Simulation summary

Task: estimate the r²SCAN, of the electrons alone, at long wavelengths result for Ge3SiAs4Se4 (Pnn2, orthorhombic).
Answer: birefringence 0.429 and refractive index 2.906

Q: What does r²SCAN, of the electrons alone, at long wavelengths give for K2SeS2 (Cmc21, orthorhombic)?
A: The birefringence is 0.582 and the refractive index is 2.139.

Task: estimate the r²SCAN, of the electrons alone, at long wavelengths result for ScAlSe3 (R3m).
Answer: birefringence 0.245 and refractive index 2.565

Q: What does r²SCAN, of the electrons alone, at long wavelengths give for CLYC (cesium lithium yttrium chloride)?
A: The birefringence is 0.000 and the refractive index is 1.693.
When it is measured, the refractive index is 1.81 (at 305 nm).